According to DFT (PBEsol), InAl3Sb4 (Pm) (at 0.5 GPa) has a hole effective mass m_h* harmonically averaged over directions of 0.160 m₀.

In the lab, GaP (cubic, F-43m) shows a hole mass of 0.6 m_e. According to AM05, 2H-GaP has a hole effective mass m_h* harmonically averaged over directions of 0.249 m₀.